Computed values

Compound & Space group & Method & Remark & Bulk-to-shear modulus ratio & Longitudinal sound velocity [km/s] & Transverse speed of sound [km/s] & Mean sound speed [km/s] & Debye temperature TD [K] & κ_min [W/(m·K)] \\
\hline
intermetallic La2Au3Zn4Ga & P-4m2 & r2SCAN & metallic, and in good metals electrons carry most of the heat & 5.11 & 3.43 & 1.35 & 1.53 & 167 & 0.46 \\